DFT results

Q: What does DFT (r2SCAN) give for PrCd$_3$ (space group Fm-3m)?
A: The shear modulus G is 25 GPa and the E is 66 GPa.